- WFe3Ni4 [I4/mmm]: MS-PBEl density of states within about 0.2 eV of the Fermi level 0.546 states/eV per atom, spin polarisation near the Fermi level 10.40 %, largest spin moment on one atom 2.807 μB
- Rh2Pd3Pt3 [C222]: r²SCAN density of states within about 0.2 eV of the Fermi level 1.837 states/eV per atom
- TiAg2Al [Fm-3m]: LDA density of states within about 0.2 eV of the Fermi level 0.557 states/eV per atom, mean Fermi velocity 4.061 10⁵ m/s, shear modulus (Hill average) 33.90 GPa, Young's modulus (Hill average) 94.25 GPa, elastic constant C11 150.9 GPa, elastic constant C12 138.7 GPa
- KCaNb2O6 [Cmmm]: PBEsol density of states within about 0.2 eV of the Fermi level 0.175 states/eV per atom